{"formula": "Sc3Ge4", "sg": "Cmcm, #63", "case": "neutral Sc vacancy defect (7-fold site), 42-atom host supercell", "xc": "HSE06", "electronic DOS in a window of about ±0.4 eV centered on the Fermi energy [states/eV per atom]": 0.330}
{"formula": "ZrTa3C4", "sg": "R-3m, #166", "case": "neutral Zr vacancy defect, 32-atom host supercell", "xc": "PBEsol", "electronic DOS in a window of about ±0.4 eV centered on the Fermi energy [states/eV per atom]": 0.285}
{"formula": "ScTaRuIr", "sg": "F-43m, #216", "case": "Hf dopant on a Ta site, substituted fraction x = 1/8", "xc": "PBEsol", "electronic DOS in a window of about ±0.4 eV centered on the Fermi energy [states/eV per atom]": 0.784}
{"formula": "HfZr2TaSe8", "sg": "P2/m", "xc": "rVV10", "electronic DOS in a window of about ±0.4 eV centered on the Fermi energy [states/eV per atom]": 0.328}
{"formula": "Ba2AuCu", "sg": "Amm2", "xc": "r2SCAN+D4", "electronic DOS in a window of about ±0.4 eV centered on the Fermi energy [states/eV per atom]": 0.703}
{"formula": "BaMg6Al2", "sg": "P4/mmm, #123", "case": "Au dopant on a Mg site (14-fold site), 8.33% Au doping", "xc": "HSE06", "electronic DOS in a window of about ±0.4 eV centered on the Fermi energy [states/eV per atom]": 0.382}
{"formula": "IrRhZnAl", "sg": "F-43m, #216", "case": "Ni dopant on a Rh site, substituted fraction x = 1/8", "xc": "LDA", "electronic DOS in a window of about ±0.4 eV centered on the Fermi energy [states/eV per atom]": 0.291}
{"formula": "Ga5Al3N6As2", "sg": "P3m1, #156", "xc": "LDA", "electronic DOS in a window of about ±0.4 eV centered on the Fermi energy [states/eV per atom]": 0.118}
{"formula": "Ti2MoGe6", "sg": "C222, #21", "xc": "r2SCAN+SOC", "electronic DOS in a window of about ±0.4 eV centered on the Fermi energy [states/eV per atom]": 0.341}
{"formula": "Ti4AuN3", "sg": "P6_3/mmc, #194", "xc": "HSE12s+SOC", "electronic DOS in a window of about ±0.4 eV centered on the Fermi energy [states/eV per atom]": 0.314}
{"formula": "HfFeB4", "sg": "Cmmm", "case": "N substituting for B (site 2 of 3), 1 in 16", "xc": "HSE06", "electronic DOS in a window of about ±0.4 eV centered on the Fermi energy [states/eV per atom]": 0.252}
{"formula": "Ba2IrPtGe", "sg": "P4/nmm, #129", "case": "Ga dopant on a Ge site, 12.5% Ga doping", "xc": "r2SCAN", "electronic DOS in a window of about ±0.4 eV centered on the Fermi energy [states/eV per atom]": 0.361}
{"formula": "Y4PSe2S", "sg": "P2/m, #10", "xc": "BEEF-vdW", "electronic DOS in a window of about ±0.4 eV centered on the Fermi energy [states/eV per atom]": 0.384}
{"formula": "MnFePt2Ni12", "sg": "P4/mmm, #123", "case": "neutral Ni vacancy defect (next to 2 Fe, 8 Ni and 2 Pt), 32-atom host supercell", "xc": "PBEsol", "electronic DOS in a window of about ±0.4 eV centered on the Fermi energy [states/eV per atom]": 1.327, "total spin moment per cell [μB]": 27.8, "highest spin moment of any atom [μB]": 3.237}
{"formula": "Hf5N4", "sg": "R-3m, #166", "case": "Ti dopant on a Hf site (site 1 of 3), substituted fraction x = 1/20", "xc": "MS-B86bl", "electronic DOS in a window of about ±0.4 eV centered on the Fermi energy [states/eV per atom]": 0.428}
{"formula": "Ti4Nb4Mo7Pb", "sg": "Immm, #71", "case": "near configuration", "xc": "HSE06", "electronic DOS in a window of about ±0.4 eV centered on the Fermi energy [states/eV per atom]": 0.790}
{"formula": "TiPd5Si", "sg": "P4/mmm, #123", "case": "neutral Pd vacancy defect (11-fold site), 28-atom host supercell", "xc": "v2-sregTM", "electronic DOS in a window of about ±0.4 eV centered on the Fermi energy [states/eV per atom]": 0.573}
{"formula": "Zr6AlC4", "sg": "P2_1/m, #11", "case": "Pb dopant on an Al site, substituted fraction x = 1/4", "xc": "HSE06", "electronic DOS in a window of about ±0.4 eV centered on the Fermi energy [states/eV per atom]": 0.269}
{"formula": "La2AuIn8", "sg": "P4/mmm, #123", "xc": "PBEsol", "electronic DOS in a window of about ±0.4 eV centered on the Fermi energy [states/eV per atom]": 0.440}
{"formula": "MgTi4InC2", "sg": "P-6m2, #187", "xc": "r2SCAN", "electronic DOS in a window of about ±0.4 eV centered on the Fermi energy [states/eV per atom]": 0.546}
{"formula": "NbSn2S6", "sg": "R-3, #148", "xc": "HSE06+D3(BJ)", "electronic DOS in a window of about ±0.4 eV centered on the Fermi energy [states/eV per atom]": 0.207}
{"formula": "Ba2CuGe3", "sg": "Fmmm, #69", "case": "neutral Ge vacancy defect (site 2 of 2), 24-atom host supercell", "xc": "r2SCAN", "electronic DOS in a window of about ±0.4 eV centered on the Fermi energy [states/eV per atom]": 0.390}
{"formula": "Pt2NiZn", "sg": "P4/mmm, #123", "case": "Au dopant on a Ni site, substituted fraction x = 1/8", "xc": "TM", "electronic DOS in a window of about ±0.4 eV centered on the Fermi energy [states/eV per atom]": 0.760, "spin polarization P close to the Fermi level [%]": -22.48, "total spin moment per cell [μB]": 7.643, "highest spin moment of any atom [μB]": 0.765}
{"formula": "MoVS3Se", "sg": "P3m1", "case": "Bi substituting for V (next to 6 S), 1 in 6", "xc": "SCAN+rVV10", "electronic DOS in a window of about ±0.4 eV centered on the Fermi energy [states/eV per atom]": 0.154, "spin polarization P close to the Fermi level [%]": 25.63, "total spin moment per cell [μB]": 4.088, "highest spin moment of any atom [μB]": 1.116}